Computed values

Compound; Symmetry; Theory; Remark; Incompressibility [GPa]
Ba2O6SnTi; #123; PBEsol; -; 166
Cu2I4Mg; #121; HSE06; -; 20
ordered MgS0.8Se0.2; #139; LDA; -; 80
ordered RbInSe1.5S0.5; #6; SevenNet-l3i5 (machine-learned potential); -; 33
CsKMg2SbAs; Imm2; BEEF-vdW; -; 17
ordered YIn0.75Ga0.25Al2; #139; PBEsol; -; 74
NaNbRhIn; F-43m; PBEsol; -; 133
Bi2OSc4; #139; r2SCAN; doubtful: it relaxed to a cell whose proportions differ from the given one's by over 8%; 80
AgAu6CuSn6; #146; r2SCAN; -; 64
CoMg2Sn; #194; SevenNet-0 (machine-learned potential); -; 90
La2NaSSe3Tl; #6; PET-OMat-S (machine-learned potential); -; 33
CaSc4Zn5; #123; PET-OMat-S (machine-learned potential); -; 63